First-principles data

Task: estimate the r2SCAN meta-GGA result for AgNi2Ga [P4/mmm] (remark: without LO-TO splitting).
Answer: highest phonon wavenumber at q = 0 (without LO–TO splitting) 253 cm-1

Q: What does PET-OMAD-S (machine-learned potential) give for trigonal Ga2AlN2P [P3m1] (biaxially strained by -1% in the (11-20) plane)?
A: The strain-induced change in total energy is 2.313 meV atom⁻¹ and the mean in-plane stress σ∥ (positive = tensile) is -2.741 GPa.

Task: estimate the DFT-LDA result for HfSnGe2O8 [Cmm2].
Answer: hole effective mass (harmonic mean over directions) 1.636 m₀

Q: What does HSE06 hybrid DFT give for La2NiZn [Amm2] (+3% biaxial strain in the (001) plane)?
A: The DOS near EF (about ±0.2 eV) is 0.755 states/eV per atom, the average vF is 2.647 10⁵ m/s, the strain-induced change in total energy is 8.539 meV atom⁻¹ and the mean in-plane stress σ∥ (positive = tensile) is 1.690 GPa.

Q: What does r2SCAN meta-GGA give for trigonal PbGe2 [P-3m1] (using the SnGe2 cell parameters)?
A: The DOS near EF (about ±0.2 eV) is 0.102 states/eV per atom.

Q: What does DFT (PBEsol) give for tetragonal MgZrNi2 [P4/mmm]?
A: The E_f is -0.29 eV atom⁻¹.

Q: What does r2SCAN meta-GGA give for tetragonal Ti2Cu3Ga [P4/mmm]?
A: The crystallographic density Dx is 7.082 g cm⁻³, the average nearest-neighbour interatomic distance is 2.608 Å, the a-axis length is 3.025 Å, the cell length c is 9.123 Å and the mean Cu-site bond distance (CN = 8) is 2.625 Å.

Q: What does HSE06 hybrid DFT give for Ga2AlB2Sb5 [R3m] (remark: doubtful: the gap is so narrow that the bands may be inverted)?
A: The hole effective mass (harmonic mean over directions) is 0.146 m₀.

Q: What does DFT (PBEsol) give for tetragonal Rh3Zn [P4/mmm] (using the Cu3Zn cell parameters)?
A: The ρλ perpendicular to the c-axis is 5.465 10⁻¹⁶ Ω m² and the ρ0λ along c is 7.966 10⁻¹⁶ Ω m².

Q: What does HSE06 hybrid DFT give for rhombohedral cesium hexafluoroosmate(V) [R-3]?
A: The minimum optical phonon frequency ω_min at the Γ point (imaginary modes negative) is 22.65 cm-1.

Q: What does WC give for cubic NaBaHgBi [F-43m]?
A: The atomic volume is 32.2 Å3/atom.

Q: What does mBEEF give for rhombohedral Al2Ni3As [R-3m] (remark: doubtful: the average over energy may be far from the value at the Fermi level itself, and can even change the other way)?
A: The DOS near EF (about ±0.2 eV) is 0.426 states/eV per atom.

Task: estimate the DFT (PBEsol) result for orthorhombic Sc3Hf [Immm].
Answer: atomic volume 22.6 Å3/atom

Task: estimate the DFT (PBEsol) result for tetragonal Cs5AuO2Se [P4/mmm].
Answer: E_f -1.07 eV atom⁻¹

Task: estimate the LAK result for tetragonal Hf3Cu [P4/mmm].
Answer: atomic volume 20.4 Å3/atom

Task: estimate the r2SCAN meta-GGA result for tetragonal CaWS4 [I41/a].
Answer: conduction-band effective mass 0.87 m₀

Q: What does BEEF-vdW give for tetragonal ordered Mg0.2Cd0.8S [I-4m2]?
A: The bulk modulus B is 51 GPa.

Task: estimate the rVV10 result for monoclinic ordered CdI0.5Cl1.5 [Cm].
Answer: E_f -1.17 eV atom⁻¹

Task: estimate the HISS result for orthorhombic Be2PN3 [Cmc21] (at p = 5 GPa).
Answer: calculated band-gap energy 7.10 eV

Task: estimate the HSE12s+SOC result for orthorhombic Na2PtS2 [Immm].
Answer: calculated smallest valence-to-conduction band gap at the same k-point 2.751 eV and hole effective mass (harmonic mean over directions) 1.060 m₀

Q: What does r2SCAN meta-GGA give for orthorhombic NbWB [Cmcm]?
A: The DOS near EF (about ±0.2 eV) is 0.299 states/eV per atom and the mean ρ0 × λ over crystal directions is 15.68 10⁻¹⁶ Ω m².

Q: What does PBEsol+SOC give for Dy2CN2O2 [P-3m1]?
A: The calculated band-gap energy is 0.00 eV.

Task: estimate the SevenNet-0 (machine-learned potential) result for HfAgGa [P-6m2].
Answer: GH 28.46 GPa, polycrystalline Young's modulus (Hill) 78.54 GPa, C11 159.5 GPa, C12 106.4 GPa, C13 86.28 GPa and C33 123.4 GPa

Task: estimate the rMS-RPBEl result for tetragonal LaIrSn3 [I4mm].
Answer: DOS near EF (about ±0.2 eV) 0.335 states/eV per atom